When splitting of chemisorbed SiCl2F2 into adsorbed SiClF2 and a chlorine adatom on Si-terminated NbSi2(10-12) is calculated with harmonic transition-state theory on rev-vdW-DF2 (remark: this method missed its lab check on barriers), the log10 of the forward rate constant in s⁻¹ at 200 °C is 7.8, the log10 of the forward rate constant in s⁻¹ at 300 °C is 8.6, the log10 of the forward rate constant in s⁻¹ at 400 °C is 9.1, the common logarithm of the rate constant of the back reaction in s⁻¹ per site, at 300 °C and unit coverages is -0.3 and the log₁₀ of the surface reaction probability per collision from the gas phase at 300 °C is -5.0.
When Cu(CH3) adsorbed on Al-terminated θ-CuAl2(001) is calculated with rev-vdW-DF2, the shortest Cu(adsorbate)–Cu(surface) bond length is 2.41 angstrom, the smallest bond length between Cu of the adsorbate and Al of the surface is 2.56 angstrom, the adsorbate Cu–C bond length is 1.95 angstrom and the adsorbate C–H bond length is 1.10 angstrom.